Simulation summary

Within WC, Pb substituting for Sn (site 4 of 4) in Ag9Cu3Sn4 (Pm) (1 in 8) (remark: doubtful: it includes the strain energy of another functional's geometry) is found to have a substitution energy of 0.48 eV.
Magnesium on the zinc site in Co2 Ge2 Sc1 Zn1 (P-3m1, #164) (1/6 substitution) was studied in DFT-HSE06, where its substitution energy equals -0.05 eV.
Ge substituting for P (site 3 of 3) in Ga4Al3P7 (R3) (1 in 21) was studied in DFT-r2SCAN, where its substitution energy equals 2.00 eV.
Tin on the bismuth site in As3 Bi1 Ga4 (P-43m, #215) (1/4 substitution) was studied in PET-OMat-S (machine-learned potential), where its substitution energy equals 0.08 eV.
Within BEEF-vdW, indium on the germanium site in Ga1 Ge1 Mn1 (P4/nmm, #129) (1/8 substitution) (remark: doubtful: it includes the strain energy of another functional's geometry) is found to have a substitution energy of 0.78 eV.
Within DFT-r2SCAN, Bi substituting for Hg (site 2 of 3) in Hg3Zn2Se5 (Cm) (1 in 9) (remark: doubtful) is found to have a substitution energy of 0.51 eV.
Tellurium on the oxygen site in wurtzite zinc monoxide (1/24 substitution) was studied in SCAN+rVV10 (remark: doubtful: it includes the strain energy of another functional's geometry), where its substitution energy equals 4.78 eV.
Cadmium on the silver site in Ag1 Au1 In4 (P4/mmm, #123) (1/4 substitution) was studied in DFT-HSE06 (remark: doubtful), where its substitution energy equals 0.23 eV.
C substituting for P (next to 2 Ga and 2 In) in In3Ga2P2As3 (Cm) (1 in 6) was studied in DFT-r2SCAN, where its substitution energy equals 3.17 eV.
Selenium on the sulfur site in Pb3 S1 Zr5 (P63/mcm, #193) (1/4 substitution) was studied in DFT-PBEsol, where its substitution energy equals 0.90 eV.
Within PET-MAD-S 1.6 (machine-learned potential), indium on the aluminum site (11-fold site) in Al13 Ba7 (P-3m1, #164) (1/26 substitution) is found to have a substitution energy of -0.38 eV.
Within mBEEF, lithium on the tin site (next to 3 S and 3 Te) in Pb4 S2 Sn3 Te5 (P1, #1) (1/6 substitution) (remark: doubtful: it includes the strain energy of another functional's geometry) is found to have a substitution energy of -1.27 eV.
Co substituting for Rh in AcRhH6 (R-3m) (1 in 4) was studied in r2SCAN+rVV10, where its substitution energy equals 0.64 eV.
Gold on the rhodium site in As2 Nb1 Rh1 (Pnma, #62) (1/8 substitution) was studied in DFT-r2SCAN, where its substitution energy equals 1.31 eV.
Phosphorus on the arsenic site in As2 In1 K2 Na1 (C2/c, #15) (1/8 substitution) was studied in DFT-PBEsol, where its substitution energy equals 0.16 eV.
Within DFT-PBEsol, Cl substituting for S (site 1 of 3) in Ag2CdSiS4 (Pmn21) (1 in 16) is found to have a substitution energy of 1.12 eV.
Beryllium on the aluminum site (next to 2 As and 2 Sb) in Al3 As3 Ga1 Sb1 (Amm2, #38) (1/12 substitution) was studied in r2SCAN+SOC, where its substitution energy equals 0.88 eV.
Within PET-MAD-S 1.6 (machine-learned potential), cadmium on the aluminum site (site 1 of 3) in h-TiAl2 (1/24 substitution) is found to have a substitution energy of 1.03 eV.
Within DFT (LDA), manganese on the molybdenum site in Mo1 Zn4 Zr1 (F-43m, #216) (1/4 substitution) (remark: doubtful: it includes the strain energy of another functional's geometry) is found to have a substitution energy of 0.71 eV.
Bromine on the selenium site (site 1 of 2) in Ba1 Li2 S1 Se3 Si1 (Cm, #8) (1/12 substitution) was studied in SOGGA, where its substitution energy equals 0.93 eV.
Within DFT-PBEsol, Zn substituting for Al (site 2 of 2) in ScAl2GaO6 (R3) (1 in 8) is found to have a substitution energy of 5.80 eV.
Molybdenum on the iron site in Fe3 Mn1 Si4 (R3, #146) (1/12 substitution) was studied in DFT-HSE06 (remark: doubtful: it includes the strain energy of another functional's geometry), where its substitution energy equals -0.90 eV.
Vanadium on the hafnium site in Bi1 Hf2 Na1 O6 (C2/m, #12) (1/6 substitution) was studied in DFT-HSE06, where its substitution energy equals 1.81 eV.
Tin on the indium site in F1 In2 N1 Sr6 (Fm-3m, #225) (1/8 substitution) was studied in DFT-HSE06 (remark: doubtful: it includes the strain energy of another functional's geometry), where its substitution energy equals -1.07 eV.